Within HSE, AgCuCl4 in P-1, no. 2 is found to have a theoretical minimum direct band gap of 1.60 eV.
BiBO3 in Pna21, no. 33 was studied in HSE, where its theoretical minimum direct band gap equals 4.76 eV.
Within HSE, Sr3PF3 in Pm-3m, no. 221 is found to have a theoretical minimum direct band gap of 2.64 eV.
Within HSE, Ag2SeO4 in Fddd, no. 70 is found to have a theoretical minimum direct band gap of 2.54 eV, a mass density of 5.55 g/cm3 and an E_hull (compound itself excluded from the hull) of -67 meV atom⁻¹.
NH4SnI3 in R3m, no. 160 was studied in HSE, where its theoretical minimum direct band gap equals 0.98 eV.
Sr2HoBiO6 in P21/c was studied in GGA-PBE (remark: 4f levels left out), where its theoretical minimum direct band gap equals 2.20 eV.
K2BaPo2 in P-3m1, no. 164 was studied in r²SCAN, where its theoretical minimum direct band gap equals 2.13 eV.
SrSeO3 in P213, no. 198 was studied in HSE, where its theoretical minimum direct band gap equals 6.14 eV.